DFT results

compound & space group & case & theory & remark & result \\
\hline
Zn5SSe2Te2 & Cm & P_Se (site 1 of 2), 1 in every 6 substituted & HSE06 & - & calculated maximum gap around the Fermi energy 1.957 eV; calculated HOMO-LUMO energy gap ΔE_HL 0.000 eV \\
Cs2ThI6 & P-3m1 & Br_I, 1 in every 18 substituted & HSE06 & - & calculated maximum gap around the Fermi energy 4.111 eV; calculated HOMO-LUMO energy gap ΔE_HL 4.111 eV \\
Zn3In2Ge3N8 & Pm & neutral V_N (site 6 of 8), 32-site supercell & HSE06 & doubtful & calculated maximum gap around the Fermi energy 1.349 eV \\
CdCoC2O6 & R-3 & neutral V_O, 40-site supercell & HSEsol & - & calculated maximum gap around the Fermi energy 3.719 eV; calculated HOMO-LUMO energy gap ΔE_HL 3.719 eV; M_tot per cell 12 μB; maximum spin magnetic moment on a single atom 2.721 μB \\
BeCdGe2P4 & I-4 & Pb_Ge (site 1 of 2), 1 in every 10 substituted & HSE06 & - & calculated maximum gap around the Fermi energy 1.501 eV; calculated HOMO-LUMO energy gap ΔE_HL 1.501 eV \\
Cu2HgSiS4 & Pmn21 & - & LC-ωPBE & - & calculated maximum gap around the Fermi energy 6.739 eV; calculated HOMO-LUMO energy gap ΔE_HL 6.739 eV \\
Te4O9 & R-3 & - & r2SCAN & - & calculated maximum gap around the Fermi energy 2.824 eV; calculated HOMO-LUMO energy gap ΔE_HL 2.824 eV \\
eldfellite (NaFeS2O8) & - & neutral H_i, 36-site supercell & r2SCAN & not the ground state & calculated maximum gap around the Fermi energy 1.577 eV; calculated HOMO-LUMO energy gap ΔE_HL 0.016 eV \\
CsGaH4 & Pnma & Sn substituting for Ga, 12.5% Sn & HISS & - & calculated maximum gap around the Fermi energy 2.785 eV; calculated HOMO-LUMO energy gap ΔE_HL 1.888 eV; M_tot per cell 1 μB; maximum spin magnetic moment on a single atom 0.169 μB \\
InAl3Sb4 & R3m & - & HSE06 & - & calculated maximum gap around the Fermi energy 1.461 eV; calculated HOMO-LUMO energy gap ΔE_HL 1.461 eV \\
Cd3Ga2GeO8 & Cm & neutral O vacancy (site 5 of 8), 28-atom cell & HSE06 & - & calculated maximum gap around the Fermi energy 1.875 eV; calculated HOMO-LUMO energy gap ΔE_HL 1.875 eV \\
rhombohedral barium bismuth oxide & R-3 & Re_Bi (site 1 of 2), 1 in every 6 substituted & HSE12s & - & calculated maximum gap around the Fermi energy 1.817 eV; calculated HOMO-LUMO energy gap ΔE_HL 1.817 eV \\